First-principles data

SnS2/PtSe2 van der Waals heterostructure
functional: r2SCAN+rVV10
interfacial binding energy (Eb): 13.3 meV/Å^2
interlayer spacing: 3.44 Å
dipole-induced potential step at the interface: -0.0365 eV

SnO on MoSeTe
functional: r2SCAN+rVV10
interfacial binding energy (Eb): 12.9 meV/Å^2
interlayer spacing: 4.01 Å
dipole-induced potential step at the interface: 0.0131 eV

rhombohedral NaN3(01-12) covered by rhombohedral Ag3AsSe3(11-20)
functional: r2SCAN+rVV10
interface separation energy: 0.282 J m⁻²
shortest interatomic distance across the interface: 2.35 Å
interfacial dipole shift: 0.861 eV

Imma Zn2SnO4(001) [spinel (100)] on Pm-3m SrTiO3(100)
functional: r2SCAN+rVV10
interface separation energy: 1.41 J m⁻²
shortest interatomic distance across the interface: 1.89 Å
interfacial dipole shift: 0.106 eV

tetragonal ZrNbAl6 (P4/mmm, no. 123)
functional: r2SCAN+rVV10
r2SCAN+rVV10 work of adhesion to MgO(001): 0.71 J m⁻²
interfacial energy with MgO(001) (r2SCAN+rVV10): 2.42 J m⁻²
Wad/W_coh with MgO(001) (r²SCAN+rVV10): 0.19

rhombohedral B6P(10-11)/cubic ZnFe2O4(110) junction
functional: r2SCAN+rVV10 with HSE06 band edges
valence band step from the substrate to the film: 0.666 eV
conduction band step from the substrate to the film: 0.982 eV

Pm-3m Ti3AlN(110) on Fddd Sc2Te3(001)
functional: r2SCAN+rVV10 with HSE06 band edges
remark: this method failed a lab check: a barrier's change between two metals on one substrate
n-type barrier height: 0.162 eV
p-type barrier height: 0.166 eV

TaN(10-10) [P-6m2] covered by cubic V(100)
functional: r2SCAN+rVV10
interface separation energy: 4.88 J m⁻²
shortest interatomic distance across the interface: 1.90 Å
CPD: -1.40 eV

monoclinic Cu2SiSe3(010) covered by tetragonal TaRu(101)
functional: r2SCAN+rVV10
remark: this method failed a lab check: work of separation
interface separation energy: 2.61 J m⁻²

HfSeS/SnSe2 van der Waals heterostructure
functional: r2SCAN+rVV10 with HSE06 band edges
conduction band step from the bottom layer to the top layer: 0.327 eV

monoclinic GaTe(20-1) covered by orthorhombic MoP2(010)
functional: r2SCAN+rVV10
remark: this method failed a lab check: work of separation
interface separation energy: 0.252 J m⁻²

cubic TiC(100) covered by cubic PaN(100)
functional: r2SCAN+rVV10
interface separation energy: 2.29 J m⁻²
shortest interatomic distance across the interface: 2.46 Å
CPD: -1.69 eV